1. tetragonal HfGeO₄ in #113: HLE17 electron effective mass 0.52 m₀